## clean ruthenium (0001) surface, reaction [C3H5O]* + Ru(tmm)(CO)3 → [C3H5O]Ru(tmm)(CO)2* + CO (Ru(tmm)(CO)3 = tricarbonyl(trimethylenemethane)ruthenium) at a full inhibitor layer of acetone (bound by acetone → C3H5O* + ½ H2; 4.4 per nm²), simulation cell cross-section 1.57 nm²
optB88-vdW//r2SCAN+rVV10 results
remark: not checked against measurements; from a constrained structure, not a true saddle
E<sub>TS</sub> relative to the separated reactants: 1.41 eV
transition-state energy relative to the adsorbed state: 2.25 eV

## OH-terminated amorphous HfO<sub>2</sub> (6.7 OH nm⁻²), reaction O-H* + InMe3 → O-InMe2* + CH4 (InMe3 = trimethylindium) at a full inhibitor layer of (dimethylamino)trimethylsilane (bound by SiMe3(NMe2) + H* → SiC3H9* + C2H7N; 2.5 per nm²), less one molecule per cell,, simulation cell cross-section 1.19 nm²
ωB97M-V//r2SCAN+rVV10 results
remark: not checked against measurements; one patch of a glass that a learned potential made
E<sub>TS</sub> relative to the separated reactants: -0.26 eV
transition-state energy relative to the adsorbed state: 1.06 eV
change in transition-state energy on inhibition, inhibited minus uninhibited, most favourable site on each surface: 0.33 eV
adsorbed-product state energy with respect to the isolated reactants: -1.06 eV
overall energy change of reaction from isolated reactants to isolated products: -2.00 eV

## bare TiN(100), reaction [C8H17O3P]H* + MoO2Cl2 → [C8H17O3P]MoOCl2(OH)* at a full inhibitor layer of octylphosphonic acid (bound by OctPO3H2 → PC8H18O3* + ½ H2; 5.0 per nm²), 1.78 nm² cell
optB88-vdW//r2SCAN+rVV10 results
remark: not checked against measurements; the top may be a constrained point on the way into the layer; the top may be too high
E<sub>TS</sub> relative to the separated reactants: -0.03 eV

## clean tungsten (110) surface, reaction [C4H9S]* + AlCl3 → Cl* + [C4H9S]AlCl2* at a full inhibitor layer of butanethiol (bound by BuSH → C4H9S* + ½ H2; 6.1 per nm²), less one molecule per cell,, simulation cell cross-section 1.48 nm²
optB88-vdW//r2SCAN+rVV10 results
remark: not checked against measurements; the reference layer relaxed to a lower form; the top may be a constrained point on the way into the layer
E<sub>TS</sub> relative to the separated reactants: -0.10 eV